| Crystal | Space group | System | Functional | Remark | Result |
|---|---|---|---|---|---|
| barium dysprosium niobate (Ba2DyNbO6) | Fm-3m | antimony atom occupying a niobium lattice site, 1-in-4 replacement | r²SCAN | doubtful: the cells may be in different spin or electronic states, so their differences needn't come from the stated change | density of states within about 0.4 eV of the Fermi energy 0.325 states/eV per atom; largest single-site spin moment (m_max) 4.973 Bohr magnetons |
| ScInAl2N4 | Pmm2 | neutral nitrogen vacancy defect (site 1 of 4), 32-atom host supercell, chemical potentials taken from the elemental phases | GGA-PBEsol | - | E_f 3.13 eV |
| RuNi2Cu | P-6m2 | neutral nickel vacancy defect, simulation box of 36 atoms | GGA-PBEsol | - | density of states within about 0.4 eV of the Fermi energy 1.206 states/eV per atom |
| Ir2Sn3 | C2/c | - | HSE | - | theoretical band gap 0.00 eV |
| YSc2RhAl3Si2 | Amm2 | neutral rhodium vacancy defect, 36-atom host supercell, chemical potentials taken from the elemental phases | PET-OMAD-S (machine-learned potential) | - | E_f 3.21 eV |
| HoAgTe2 | P-42_1m | - | GGA-PBEsol | - | formation energy -0.88 eV atom⁻¹ |
| Hf2CN4 | P-3m1 | (11-20) facet, film 8.8 angstroms in thickness | HSE | - | theoretical direct band gap 3.112 eV |
| HgZn2Se3 | Cc | - | r²SCAN | - | theoretical band gap 0.86 eV |
| SrSn2As2 | R-3m | gold atom occupying a tin lattice site, 1-in-14 replacement | r²SCAN | - | unit-cell parameter a 4.222 Å; unit-cell edge length c 27.12 Å; average distance from the dopant site to its 3 nearest neighbors 2.555 Å; relative change in volume per atom -0.395 % |
| ScBi3S6 | R-3 | - | DFT-LDA | - | B_0 61 GPa |
| Hf2CSb | R-3m | boron atom occupying a carbon lattice site, 1-in-7 replacement | GGA-PBEsol | - | energy of substitution 0.51 eV |
| Na2MnSnBr6 | R3 | neutral antisite sodium on the tin sublattice, simulation box of 40 atoms | r2SCAN+rVV10 | - | theoretical largest eigenvalue gap in the neighborhood of the Fermi level 2.161 eV; theoretical energy gap between occupied and unoccupied states 0.000 eV |